Computed values

VNbO4 in P21/c, (010) surface, 4.7 Å film / DFT-PBE / magnetic moment 0.33 μ_B/atom